Simulation summary

r2SCAN+rVV10 run on monoclinic Tl₃U₂NpSe₆ (C2/m, #12) finished: J_s = 0.32 T
DFT (r2SCAN) run on monoclinic Na₃Pu₂TiS₆ (C2/m, #12) finished: J_s = 0.48 T
r2SCAN+rVV10 run on KCeVS4 (P21/m) finished: J_s = 0.13 T, P(E_F) = 100 %
DFT (r2SCAN) run on rhombohedral Sr₂Rh₅Cu₁₂ (R3̄m, #166) finished: J_s = 0.035 T, P(E_F) = -16 %
r2SCAN+U run on trigonal KMgUCl₆ (P3̄1c, #163) finished: J_s = 0.13 T
DFT (r2SCAN) run on hexagonal V₂Ni₃Si (P6₃/mmc, #194) finished: J_s = 0.64 T, P(E_F) = 2 %
r2SCAN+U run on monoclinic CrTcF₆ (C2/m, #12) finished: J_s = 0.11 T
DFT (r2SCAN) run on rhombohedral Rb₃Y₃NpO₈ (R3̄m, #166) finished: J_s = 0.13 T
DFT (r2SCAN) run on hexagonal Sc₁₀In₃Bi₃ (P6̄2m, #189) finished: J_s = 0.039 T, P(E_F) = -3 %
DFT (r2SCAN) run on tetragonal Hf₂Ni₉Cu (P4/mmm, #123) finished: J_s = 0.15 T, P(E_F) = -52 %
DFT (r2SCAN) run on La2AgGa (P4/mmm) finished: J_s = 0.052 T, P(E_F) = 26 %
DFT (r2SCAN) run on cubic Mo₄Fe₂₅ (I4̄3m, #217) finished: J_s = 1.99 T, P(E_F) = -43 %
DFT (r2SCAN) run on rhombohedral MgZr₃Ir₄ (R3̄m, #166) finished: J_s = 0.097 T, P(E_F) = -15 %
DFT (r2SCAN) run on monoclinic Ni₇Pt₃ (C2/m, #12) finished: J_s = 0.66 T, P(E_F) = -75 %
DFT (r2SCAN) run on monoclinic Fe₃NiAs₈ (P2/m, #10) finished: J_s = 0.003 T, P(E_F) = 49 %
DFT (r2SCAN) run on MgMnTiS4 (Imma) finished: J_s = 0.42 T, P(E_F) = 100 %